Simulation summary

W(110) (clean surface), surface W atom (bonded to 10 W, and to Si of the adsorbate; level with the adsorbate-free surface's top heavy atom; W-W 2.70 to 3.19 Å, W-adsorbate Si 2.75 Å) beside reacted SiI4 (split into Si (on W) and 4 × I (on W)), θ = 0.88 nm⁻²; PBEsol ΔSCF on r2SCAN+rVV10 geometries (remark: its lab check passed, but had no case like this; other products may be lower); W 4f7/2 BE (vs. EF, one-point calibration to experiment) 31.26 eV; EB(W 4f7/2) − EB(substrate W 4f7/2) -0.13 eV